First-principles data

[r2SCAN] Hf2Ti2C3 in C2/m, (1 0 0) facet, terminated by Hf over Ti and, on the other side, terminated by C over Hf: mean surface energy = 3.31 J/m², mean tensile surface stress averaged over directions = -1.2 N/m
[r2SCAN] CaBe2Ge2-type SrPd2Sb2, isolated Mg solute atom (remark: it replaces Sb; with a chemical potential of -0.63 eV for the replaced atom): heat of solution from its element = -0.96 eV
[CCSD(T) embedded in RPA+] BN, Co migration by the interstitial mechanism, zinc-blende, charge +1, unpaired electrons: 2 (remark: this method missed its lab check): migration barrier (in all three dimensions) = 1.56 eV
[r2SCAN] CuV2O6 in P-1, (011) surface, ending in O over V: surface energy = 0.63 J/m2
[r2SCAN] Hf2TiPd4As4 in Pm, (0 0 1) facet, terminated by Hf over As, Pd, Pd, As, Hf and Ti and, on the other side, terminated by As over Pd, Pd, As and Ti: mean surface energy = 1.47 J/m², mean tensile surface stress averaged over directions = 1.3 N/m
[r2SCAN] AlN, Zr on the Al site adjacent to Ca on the Al site (Zr_Al–Ca_Al): transition level above valence band (+2/+1) = -0.32 eV, transition level above valence band (+1/0) = 0.21 eV, transition level above valence band (0/-1) = 4.53 eV
[r2SCAN] Ni2TaGa in Fm-3m, (1 0 0) facet, terminated by 2 Ni over TaGa: work function = 4.70 eV
[HSE06] PuO2(SeO3) in P21/m: calculated layer band gap = 3.15 eV
[r2SCAN+rVV10] Ba2AgZn in R3m: exfoliation energy = 32.1 meV/Å², exfoliation energy = 152 meV/atom, layer states at Fermi level = 0.97 per eV per atom, layer work function = 2.71 eV, layer thickness between outermost nuclei = 4.18 Å
[r2SCAN with HSE06 band edges] LaZnPO in P4/nmm, Ni on Zn's site, in the growth that favours it most (remark: further charges may be stable): formation energy with Fermi level at valence band top (charge +2) = 1.02 eV, formation energy with Fermi level at valence band top (charge 0) = 0.88 eV, formation energy with Fermi level at valence band top (charge -1) = 1.69 eV, formation energy with Fermi level at valence band top (charge -2) = 2.90 eV
[r2SCAN] baddeleyite-type HfO2, O-site vacancy adjacent to Ca on the Hf site (V_O–Ca_Hf): lowest energy found relative to the nearest pair (charge 0, 4.87 Å apart) = 0.96 eV, lowest energy found relative to the nearest pair (charge 0, 4.98 Å apart) = 0.97 eV
[r2SCAN] Ti3Fe2Ga3 in P-62m, (11-20) facet, terminated by Ti over 2 Fe: work function = 4.21 eV
[HSE06] GdBiI6 in C2: calculated layer band gap = 3.84 eV
[HSE06] Zn3TeSe2 in Cc, Te-site vacancy (V_Te): transition level above valence band (+2/0) = 1.16 eV, transition level below conduction band (+2/0) = 1.11 eV
[HSE06] h-YInO3, (11-20) facet, terminated by O over 2 O, 3 In, 2 O, O and Y6O6, from the bulk band edges: electron affinity = 3.07 eV
[r2SCAN with HSE06 band edges] KNa2P3O9 in P-1, K-on-Na antisite defect (K_Na), Wyckoff 2i, x = 0.29, y = 0.22, z = 0.49, growth conditions giving the defect its lowest formation energy: formation energy with Fermi level in mid gap = 0.32 eV
[r2SCAN+rVV10] Ba2In5P5 in Pnma, (102) surface, ending in 2 In over 2 P, from the bulk band edges: electron affinity = 2.99 eV
[r2SCAN] Ti5GaSb2 in I4/mcm, (100) surface, ending in Ti over Sb: outer atoms move out from slab middle (Ti) = -0.35 Å
[r2SCAN] SrP7 in P21/c, (1 0 -1) facet, terminated by Sr over P: surface energy = 0.67 J/m2
[HSE06] GeV4S8 in F-43m, (1 0 0) facet, terminated by 2 S over 2 S and 2 V, from the bulk band edges: ionization potential = 5.95 eV
[r2SCAN] VPd2 in Immm, (1 1 0) facet, terminated by VPd2 over VPd2: moment within spheres of topmost atoms (V) = 2.11 μB
[RPA+ on HSE06's orbitals] ZnO, S hopping between interstitial positions, charge state 0 (remark: this method missed its lab check): migration barrier (in all three dimensions) = 0.82 eV
[r2SCAN+rVV10 with HSE06 band edges] β-GaSe in P63/mmc, Se vacancy, in the growth that favours it most: formation energy with Fermi level in mid gap = 1.73 eV
[r2SCAN with HSE06 band edges] Sr3W2O9 in C2/c, H interstitial (H_i): emission width at 300 K (hole capture at charge 0) = 0.68 eV